formula, symmetry, functional, result
SrCa2S3, Immm, r²SCAN shifted to the HSE06 gap, direct optical absorption onset E_onset at 1 μm⁻¹ 4.07 eV; calculated offset of the absorption onset above the band gap 0.65 eV; direct optical absorption onset E_onset at 10 μm⁻¹ 4.26 eV; direct absorption coefficient at 589 nm 0.00 per μm; ideal PCE at 0.5 μm absorber thickness (direct transitions only) 0.0 %
Sc4Mg3Zr, P4/mmm, r2SCAN, magnetization M 0.00 μ_B/atom
KPbInCl4, I4mm, r²SCAN+rVV10, Vzz(K) -1.00 ×10²¹ V/m²; quadrupole asymmetry parameter for potassium 0.00; absolute value of the nuclear quadrupole coupling constant of potassium 1.46 MHz; highest pure quadrupole resonance frequency of potassium 0.729 MHz; Vzz(Pb) 1.24 ×10²¹ V/m²; quadrupole asymmetry parameter for lead 0.00
YO, P-3m1, r²SCAN+rVV10, bulk-to-shear modulus ratio 2.18; longitudinal wave velocity 5.37 km/s; speed of sound (transverse waves) 2.87 km/s; Debye sound velocity vD 3.20 km/s; ΘD 359 K; glass limit of κ_lat 0.88 W/(m K)
BaScGe, P4/nmm, r2SCAN, shear modulus G 18.3 GPa; Young's modulus 47.2 GPa; Poisson coefficient 0.29; ρ 4.75 g cm⁻³; bulk modulus B 38.0 GPa; universal elastic anisotropy index 1.4
C8H16MnN6O8, P2_1/c, r²SCAN+rVV10, calculated min. direct gap 3.18 eV
SrGaF6, Fm-3m, r2SCAN, calculated band gap in the semiconducting spin channel 7.99 eV
Pt6Cu3Al, P2_1/m, r2SCAN, Pt–Cu nearest-neighbor distance 2.59 Å; Pt–Al nearest-neighbor distance 2.62 Å; minimum Pt–Pt interatomic distance 2.68 Å
ordered VTe1.5Se0.5, C2/m, r²SCAN+rVV10, density of states at the Fermi level with spin-orbit coupling 0.47 per eV per atom
Cr2Pd8Si, Immm, r2SCAN, electron occupation of the 3d subshell per chromium atom 4.8; centre of gravity of the occupied Cr 3d states with respect to the Fermi energy -1.67 eV; electron occupation of the 4d subshell per palladium atom 9.3; centre of gravity of the occupied Pd 4d states with respect to the Fermi energy -2.91 eV; electron occupation of the 3p subshell per silicon atom 2.6; centre of gravity of the occupied Si 3p states with respect to the Fermi energy -4.54 eV
CsPuVI6, P312, r²SCAN+U, V–I nearest-neighbor distance 2.90 Å; Pu–I nearest-neighbor distance 3.11 Å; Cs–I nearest-neighbor distance 3.87 Å
MnGe2O6, C2/c, r²SCAN+U, elastic constant C44 56.1 GPa; elastic constant C55 74.1 GPa; elastic constant C66 78.0 GPa; elastic constant C15 7.1 GPa; elastic constant C25 -17.1 GPa; elastic constant C35 3.9 GPa
Rb4Hg3F12, R-3m, HSE06, calculated band gap 0.00 eV
HfGeSi, Cmcm, r2SCAN, electronic density of states at the Fermi level N(EF) 0.23 per eV per atom
ZnCrP2O7, P-1, r²SCAN+U, CBM effective mass 3.10 m_e
LiSr2US5, Cmc2_1, r2SCAN, E_above_hull 30 meV/atom; cohesive energy per atom 4.78 eV atom⁻¹; ρ 4.38 g cm⁻³; E_form (SOC) -1.968 eV atom⁻¹